- bare Pt(111), N atom (in N2; bonded to N, and to Pt of the surface) of reacted N2O (split into N2 (on Pt) and O (on Pt)), coverage 0.94 per nm²: RPBE ΔSCF on r²SCAN+rVV10 geometries (remark: other products may be lower) core-level N 1s binding energy (from the Fermi level, calibrated to one measured line) 400.56 eV
- Cl/α-cristobalite SiO2(101) at a coverage of 4.9 nm⁻², etch step (*O)3SiCl + Cl2(g) → (*O)2SiCl2 + *OCl (Cl2 breaking the Si-O back bond), 1.63 nm² surface cell: r²SCAN+rVV10 (remark: not checked against measurements) adsorption energy before reaction (negative if bound) -0.27 eV, reaction energy (from the separated reactants to the product) 2.08 eV, reaction energy (from the separated reactants to the product, at the best site found) 1.96 eV